formula	space group	system	functional	result
Ti3Ni2AgAl15	Cm	-	r²SCAN	lattice constant a 4.980 Å; lattice parameter b 8.628 Å; c lattice constant 15.28 Å; density ρ 3.936 g/cc; mean nearest-neighbour (NN) spacing 2.667 Å; β (conventional cell) 96.30 deg
Cs2CaMn2Te4	C2/m	+2.4% biaxial strain in the (010) plane, other dimensions held	GGA-PBEsol	largest on-site spin moment 3.972 μB; E_strain 5.737 meV per atom; average in-plane normal stress (+ tensile, − compressive) 1.083 GPa